Simulation summary

According to DFT-r2SCAN, tetragonal CaMg₂Ni₂ intermetallic (space group No. 139) has a volume of 18.9 Å³ per atom.

At the DFT-r2SCAN level, tetragonal ZrTi₂Pd₉ intermetallic (space group No. 123) shows a volume of 15.2 Å³ per atom.